Compound & Space group & Method & Computed energy gap [eV] \\
\hline
C14H16Cu2N8S4 & P-1 & MN15 & 3.5 \\